We ran DFT-PBE on ZrCo2Si4 in Cmcm and found that its net moment is 0.00 μB/atom.

We ran DFT (r2SCAN) on Cs2LiOsO6 in Fmm2 and found that its energy of formation is -1.40 eV/atom.